{"compound": "orthorhombic Ca₂CdSb₂(010) slab", "space_group": "Cmc2₁", "system": "8.6 Å film", "method": "LDA", "CBM depth below vacuum [eV]": 2.96}
{"compound": "hexagonal Zr₅Sb₃Se", "space_group": "P6₃/mcm", "system": "neutral Sb vacancy, 36-atom cell", "method": "PBEsol", "electronic density of states near the Fermi level (within about 0.4 eV) [states/eV per atom]": 0.619}
{"compound": "orthorhombic MnZnF₄", "space_group": "Pnc2", "system": "neutral Zn-on-Mn antisite, 24-atom cell", "method": "LDA", "remark": "not the ground state", "computed maximum bandgap in the neighbourhood of the Fermi energy [eV]": 0.865, "computed HOMO-LUMO gap [eV]": 0.865}
{"compound": "trigonal Ti₆GeSi₂", "space_group": "P31m", "system": "Mg substitutional on Ti (11-fold site), 1 in 18", "method": "HISS", "electronic density of states near the Fermi level (within about 0.4 eV) [states/eV per atom]": 0.417}
{"compound": "hexagonal LaCuIn(101̄0) slab", "space_group": "P6̄2m", "system": "6.4 Å film", "method": "AM05", "remark": "doubtful: it includes the strain energy of another functional's geometry", "γ_surf [J m-2]": 1.30}
{"compound": "6R-TaSe₂", "system": "Cd substitutional on Ta (site 1 of 2), 1 in 8", "method": "r²SCAN+SOC", "remark": "doubtful: the cells may differ in a second way, such as a distortion that only some of them made, so their differences needn't come from the stated change", "electronic density of states near the Fermi level (within about 0.4 eV) [states/eV per atom]": 0.435}
{"compound": "monoclinic TaMoS₂Te₂", "space_group": "Pm", "method": "rVV10", "frequency of the lowest Γ-point optical mode (negative values denote imaginary frequencies) [cm^-1]": 18.46}
{"compound": "monoclinic Sn₂O₃", "space_group": "C2/m", "system": "free-standing 2D crystal, 2 layers", "method": "r²SCAN+D3(BJ)-ATM", "reciprocal of the direction-averaged inverse hole effective mass [m₀]": 1.257}
{"compound": "cubic ordered V₃Te₀.₅Se₀.₅", "space_group": "Pm3̄", "method": "HSEsol", "electronic density of states near the Fermi level (within about 0.4 eV) [states/eV per atom]": 0.440}
{"compound": "triclinic Au₂SiSb₅Se₆", "space_group": "P1", "system": "middle pair", "method": "r2SCAN", "electronic density of states near the Fermi level (within about 0.4 eV) [states/eV per atom]": 0.296}
{"compound": "NaBa2Ta3O9", "space_group": "P-3m1", "system": "neutral Ta interstitial, 30-atom cell, from the pure elements", "method": "rev-vdW-DF2", "remark": "doubtful: it includes the strain energy of another functional's geometry", "energy of formation [eV]": 6.56}
{"compound": "trigonal La₆RhCo₂(112̄0) slab", "space_group": "P3̄1m", "system": "13.9 Å film", "method": "HSE06", "remark": "doubtful: it includes the strain energy of another functional's geometry", "γ_surf [J m-2]": 0.85}
{"compound": "monoclinic La₂Co₃RhPt₆", "space_group": "C2/m", "method": "PBEsol", "remark": "not the ground state", "V/N [Å³ per atom]": 16.9}
{"compound": "rhombohedral CaCu₃SiGe₃O₁₂", "space_group": "R3̄", "method": "HSE06", "V/N [Å³ per atom]": 9.1}
{"compound": "trigonal SnPt₃Se₈", "space_group": "P3̄m1", "system": "In substitutional on Pt (site 1 of 2), 1 in 9", "method": "MS-PBEl", "electronic density of states near the Fermi level (within about 0.4 eV) [states/eV per atom]": 0.156}
{"compound": "orthorhombic MgP₂", "space_group": "Pna2₁", "method": "vdW-DF-cx", "remark": "doubtful: it includes the strain energy of another functional's geometry", "ΔEf [eV atom⁻¹]": -0.34}